Simulation summary

We ran r2SCAN+rVV10 on tetrachlorosilane (SiCl4) (I41/amd, tetragonal) and found that its formation energy is -1.49 eV atom⁻¹.

We ran r2SCAN on PrH2F (I4/mmm) and found that its formation energy is -1.74 eV atom⁻¹.

When LiMgPdSb (F-43m) is calculated with r2SCAN, the magnetic moment is 0.00 μB per atom.

We ran r2SCAN+rVV10 on Hf2TiC2Cl2 (R-3m, rhombohedral) and found that its ρ is 7.69 g cm⁻³, its formation energy with respect to competing phases is 19 meV/atom, its energy of cohesion is 6.70 eV atom⁻¹ and its density of states at the Fermi energy is 0.23 per eV per atom.